{"compound": "perovskite polymorph of SrTiO3", "system": "(110) film at +0.5% biaxial strain, space group P1", "method": "r2SCAN+rVV10", "remark": "not checked against measurements; its symmetry isn't settled", "average distance from Sr to its bonded neighbors [angstrom]": 2.748, "shortest Sr–X bond (X = any bonded atom) [angstrom]": 2.638, "effective coordination number of Sr": 11.6, "Δr_max(Sr) from the ideal site [angstrom]": 0.06, "average distance from Ti to its bonded neighbors [angstrom]": 1.950, "shortest Ti–X bond (X = any bonded atom) [angstrom]": 1.893}